DFT results

rev-vdW-DF2 gives cyclo[C(CF3)CHC(CF3)OSiHO] adsorbed on Rh(111) a minimum bond length from adsorbed-species carbon to surface rhodium of 2.12 Å, a minimum bond length from adsorbed-species silicon to surface rhodium of 2.27 Å, a length of the longest F-C bond within the adsorbed species of 1.37 Å, a r_max(C–C), adsorbate-internal bonds of 1.53 Å, a length of the longest C-O bond within the adsorbed species of 1.39 Å and a length of the longest O-Si bond within the adsorbed species of 1.71 Å.